We ran r2SCAN on Dy2HfS5 (Pnma, no. 62) and found that its effective hole mass along the crystallographic c axis is 0.52 m_0, its hole eff. mass (b direction) is 0.79 m_0 and its hole effective mass along [100] is 0.99 m_0.

When Cs3(AsF6)F (P4/mbm, no. 127) is calculated with r2SCAN, the effective hole mass along the crystallographic c axis is 19 m_0.

When KNaSnF6 (Pna21, no. 33) is calculated with r2SCAN, the effective hole mass along the crystallographic c axis is 34 m_0.

When KLi6WO6 (R-3m) is calculated with r2SCAN+U, the hole effective mass mh* in the (001) plane is 13 m_0 and the effective hole mass along the crystallographic c axis is 23 m_0.